Crystal  System  Theory  Remark  Log10 of the backward rate constant in s⁻¹ (300 °C, per site at unit coverages)
the reaction MoF6* → MoF5* + F* on Mo(110) precovered with 7.1 F per nm²  1.12 nm² cell  harmonic transition-state theory on RPBE//rev-vdW-DF2  the layer rearranges into a higher form than its reference, and a lower one may exist; it may split as it lands; no saddle, as the path falls straight to the products; further bonds break past the saddle  -2.9